Computed values

According to PBEsol, orthorhombic Mn3MoCr2Fe6 (Immm) has an excess enthalpy over a mechanical mixture of Fm-3m Fe2CrMn and Fm-3m Fe2MoMn of 8.271 meV/atom, a VRH Poisson's ratio of 0.330, a longitudinal wave velocity of the polycrystalline aggregate of 6.570 km/s, a polycrystalline shear wave velocity of 3.307 km/s and a Debye temperature from elastic wave velocities of 493.5 K.